{"compound": "AlIn2GaS2Se4", "space_group": "P1", "method": "DFT-HSE06", "computed VBM–CBM gap [eV]": 2.25}
{"compound": "Li2ZnGeSe4", "space_group": "I-42m", "observed": "Li2ZnGeSe4 (monoclinic, Pc): band gap 2.5 eV (approximate value)", "method": "GW (G0W0 from r2SCAN)", "computed VBM–CBM gap [eV]": 2.81}
{"compound": "BaPtCd3 intermetallic", "space_group": "I4mm", "method": "DFT-HSE06", "computed VBM–CBM gap [eV]": 0.00}
{"compound": "F3I", "space_group": "Cmc2_1", "method": "r2SCAN+D3(BJ)", "remark": "doubtful", "computed VBM–CBM gap [eV]": 2.00}
{"compound": "Mg5SSeTe3", "space_group": "R3m", "system": "-0.8% uniaxial strain along [0001]", "method": "DFT-PBEsol", "computed VBM–CBM gap [eV]": 1.63}
{"compound": "Cd2Hg2SeS2Te", "space_group": "Pm", "method": "r2SCAN+rVV10", "remark": "doubtful: the gap is so narrow that the bands may be crossed or inverted", "computed VBM–CBM gap [eV]": 0.05}
{"compound": "ZrNbMo intermetallic", "space_group": "I4mm", "method": "DFT-HSE06", "computed VBM–CBM gap [eV]": 0.00}
{"compound": "HfO8SiSn2", "space_group": "C2/m", "method": "HSE12s", "computed VBM–CBM gap [eV]": 4.67}
{"compound": "gallium aluminum arsenide GaAl2As3", "space_group": "I-4m2", "method": "evGW0@r2SCAN", "computed VBM–CBM gap [eV]": 1.67}
{"compound": "magnesium zinc oxide Mg3ZnO4", "space_group": "R-3m", "method": "DFT-HSE06", "computed VBM–CBM gap [eV]": 5.19}
{"compound": "CGe3Pb6", "space_group": "R3m", "method": "DFT-HSE06", "computed VBM–CBM gap [eV]": 0.00}
{"compound": "Zr3Rh2In3 intermetallic", "space_group": "P-62m", "method": "DFT-HSE06", "computed VBM–CBM gap [eV]": 0.00}
{"compound": "Ag2CdSnSTe3", "space_group": "Cm", "system": "-3% uniaxial strain along [010], other dimensions held", "method": "DFT-r2SCAN", "computed VBM–CBM gap [eV]": 0.30}
{"compound": "BiF12MgSb", "space_group": "P1", "system": "+1.5% biaxial strain in the (001) plane", "method": "r2SCAN+D3(BJ)", "computed VBM–CBM gap [eV]": 3.56}
{"compound": "O", "space_group": "Cmcm", "system": "at 6 GPa", "method": "DD-r2SCANH", "computed VBM–CBM gap [eV]": 1.76}
{"compound": "As4CdGa4Te", "space_group": "R3m", "method": "DFT (LDA)", "computed VBM–CBM gap [eV]": 0.00}